DFT results

Calculations on the gas-phase dissociative electron attachment e⁻ + Mg(OH)(acac) → Mg(acac)⁻ + OH (acac: acetylacetonato) with PBE0-D3(BJ)//ωB97X-D3(BJ) (remark: not checked against measurements) yield a thermochemical threshold E$_{th}$(0 K) of 4.14 eV.
With HSE06+D3(BJ)//r²SCAN+rVV10, we obtain for W_4 on bare La$_2$O$_3$(0001) (hexagonal phase) (most favorable adsorption geometry found, cluster unreacted with the surface) (remark: the same calculation in r2SCAN+rVV10 missed its lab check) an E$_b$/n relative to isolated adatoms (positive = attractive) of 2.66 eV, an E$_b$/n relative to isolated gas-phase atoms (positive = bound) of 4.86 eV and a ΔE of fission into supported clusters of size 2 and 2 of 4.86 eV.
With r²SCAN on PBEsol geometries, we obtain for cobalt atoms randomly occupying nickel lattice sites in cubic NiSi$_2$ (space group Fm$\bar{3}$m) (12.1 defects per 100 lattice sites, i.e. 36% of the Ni sublattice) an approx. Ni share of PDOS(E$_F$) of 40 %, an approx. Si share of PDOS(E$_F$) of 32 % and an approx. Co share of PDOS(E$_F$) of 29 %.
With r²SCAN on r²SCAN+rVV10 geometries, we obtain for one N2 molecule in As$_2$Se$_3$ (amorphous) (most stable site in a single supercell, center 2.84 Å from the nearest unperturbed host atom, shortest guest–host distance d(N–Se) = 3.15 Å) (remark: not checked against measurements; a learned potential made the glass) an incorporation energy relative to the isolated gas species (negative if bound) of 0.20 eV.
Calculations on a Zn atom (bonded to 4 O; 2.87 Å from the defect) at interstitial H (charge +1; as a hydroxyl; nearest metals Zn at 2.4 Å, In at 2.7 Å, In at 2.7 Å, In at 2.8 Å and Zn at 2.9 Å) in a-InGaZnO (In:Ga:Zn = 2:1:2) with LAK on r²SCAN geometries (remark: such values missed their lab check; a learned potential made the glass) yield a nuclear quadrupole coupling constant C_Q of ⁶⁷Zn of -26.5 MHz.
With r²SCAN+rVV10//rev-vdW-DF2, we obtain for the reaction MoOBr2* → MoOBr* + Br* on Si-terminated Mo5Si3(110) (remark: the same calculation in rev-vdW-DF2 missed its lab check) a reaction barrier measured from the adsorbed reactant of 1.11 eV.
Calculations on the gas-phase addition Mo((CH3)3CN)2Cl2 + BH3 → MoH(BH2NC(CH3)3)((CH3)3CN)Cl2 with ωB97X-D3(BJ) yield a Hirshfeld partial charge on the Mo atom of the first reactant of 0.70 e, a reacting B-H bond distance in reactant 2 of 1.20 Å, a B-H Mayer BO (reacting bond, reactant 2) of 0.98 and a Hirshfeld charge at the B center of the second reactant of 0.18 e.
Calculations on AlN (P63mc) with O on 2.78% of the N sites (1.3×10²¹ cm⁻³) (periodic array of neutral dopants, at the undoped r2SCAN lattice, no spin-orbit coupling) with TASK on r²SCAN geometries (remark: not checked against measurements) yield a doping-induced energy shift of the bottom level of the split CB edge manifold of -0.324 eV, a spectral weight of the lowest level of the split conduction band edge of 89 %, a dopant-induced shift of the second-lowest CBM sublevel of 0.998 eV and a spectral weight of the second-lowest sublevel of the split CBM of 10 %.
Calculations on the S$_{\mathrm{N}}$–V$_{\mathrm{Al}}$ pair in wurtzite AlN (M$_{tot}$ = 2 μ_B at q = 0, M$_{tot}$ = 1 μ_B at q = -1, metastable state at q = -1) with DD-r²SCAN + one-dimensional multiphonon theory with HSE06 coupling (remark: from an extrapolated curve; other routes probably dominate; such values missed their lab check badly, and real capture can be far faster) yield a σ$_p$(T = 300 K) for direct multiphonon capture of a hole at a defect of charge -1 of 5.6e-21 cm².
With RPBE//r²SCAN+rVV10, we obtain for the reaction Ga-O-H* + SiH(NMe2)3 → Ga-O-SiH(NMe2)2* + HNMe2 (next cycle's ligand exchange; following O-H* + GaMe3 → O-GaMe2* + CH4 and then O-GaMe2* + H2O → O-GaMe(OH)* + CH4 and then O-GaMe(OH)* + H2O → O-Ga(OH)2* + CH4; the grafted Ga is bonded to one O and one OH of the surface) on α-cristobalite SiO2(101) with 4.9 single silanols per nm² (1.63 nm² cell) (remark: not checked against measurements; the starting surface has a lower form) a net energy change from isolated reactants to isolated products of -0.74 eV and a ΔE from infinitely separated reactants to infinitely separated products for the best of the sites tested of -0.71 eV.
Calculations on the Al$_{\mathrm{Zn}}$–In$_{\mathrm{Zn}}$ pair in cubic ZnSe (charge 0, Cs symmetry, local vibrational mode: the highest of 3, mainly a stretch of Se-Al) with DFT (r2SCAN) yield a kinetic energy distribution (KED) fraction for the Al atom in the defect of 0.79, a fraction of the mode's kinetic energy on a Se atom 2.46 Å from the defect's Al atom (largest fraction among 3 such atoms) of 0.11, a fractional contribution to the kinetic energy of the mode from one indium atom located 2.73 Å from the defect aluminum of 0.02, a mode KE fraction on one Se at 2.46 Å from defect Al (2nd highest of 3 values) of 0.02, a 3rd largest fractional contribution to the mode kinetic energy among the 3 Se neighbors 2.46 Å away from the Al of the defect of 0.02 and a vibration angle of the defect's Al atom from a ⟨111⟩ direction of 12 deg.
With optB88-vdW on rev-vdW-DF2 geometries, we obtain for an ordered monolayer of the phosphonic acid C8H19O3P (R-PO(OH)2 → RPO3H* + ½ H2, R = octyl) on clean ZrN(100) surface (3.18 molecules/nm², 1 per cell) (remark: this kind of calculation missed its lab check; such changes were mostly too negative; noisy by about 0.05 eV) a coating-induced work function change of 0.21 eV.
With r²SCAN on r²SCAN+rVV10 geometries, we obtain for a surface Rh atom (bonded to 9 Rh, and to Si of the adsorbate; 0.1 Å above the adsorbate-free surface's top heavy atom; one of 2 alike) beside reacted SiH2 (split into SiH (on Rh) and H (on Rh)) on clean Rh(111) surface (surface concentration Γ = 1.01 nm⁻²) (remark: other products may be lower) a Q$_{Bader}$ of Rh (ground state) of -0.38 e and a Bader atomic charge q(Rh) in the core-hole final state, hole charge counted of -0.42 e.
With PBEsol on HSE06 geometries, we obtain for the Mg$_{\mathrm{Al}}$–Zn$_{\mathrm{Al}}$ pair in α-Al$_2$O$_3$ (space group R$\bar{3}$c) (-1 charge state, S = 1/2, symmetry close to C1) (remark: HSE06, which gave the structure, may spread the hole too far) a combined contribution of all aluminum atoms to the net spin magnetisation of 0.00 electrons, a combined contribution of all magnesium atoms to the net spin magnetisation of 0.00 electrons, a combined contribution of all oxygen atoms to the net spin magnetisation of 0.88 electrons and a combined contribution of all zinc atoms to the net spin magnetisation of 0.13 electrons.
With r²SCAN molecular dynamics, we obtain for a primary S recoil in WS$_2$ (2H, 3-fold W-coordinated PKA, 150 atoms, T = 0 K, r2SCAN+rVV10 lattice constants, PKA direction [0.7 0.3 -1 0.48] at 31° to a bond, impact parameter 0.8 Å on the S atom 4.4 Å ahead, one run, E$_{PKA}$ = 56.3 eV) a PKA displacement at t = 442.96 fs of 6.42 Å, a PKA displacement at t = 663.37 fs of 6.65 Å and a PKA displacement at t = 996.73 fs of 6.50 Å.
Calculations on CO on OH/H-terminated GaN(10$\bar{1}$0), one OH per top Ga and one H per top N (coverage 1.01 per nm², reacted: CHO2 (with OH from the surface, on Ga)) with rev-vdW-DF2//r²SCAN+rVV10 (remark: not checked against measurements; other products may be lower) yield an energy of reactive adsorption from the gas phase, negative for exothermic adsorption of -0.36 eV.